Simulation summary

Calculations on Cr1 Ra1 S2 in #129 with GGA-PBEsol yield an orbital moment m_orb of the most strongly magnetic element of -0.022 μB, a Poisson's ratio from the Hill-averaged bulk and shear moduli of 0.277, a longitudinal wave velocity of the polycrystalline aggregate of 4.041 km s⁻¹, a polycrystalline transverse sound velocity of 2.245 km s⁻¹ and an elastic Debye temperature θ_D of 257.9 K.

Calculations on Zn2HgS2Te in I-4m2 (at 3 GPa) with HSE yield a calculated lowest direct band-gap energy E_dir of 1.453 eV and a hole effective mass m_h* harmonically averaged over directions of 0.263 m₀.

Calculations on C12H12CrO6 in #146 (at a pressure of 1 GPa) with RS-DDH yield a calculated energy band gap of 5.8 eV.

With r²SCAN+rVV10, we obtain for Al1 In1 Pt2 Ta2 in #115 a m_e* of 0.23 m₀.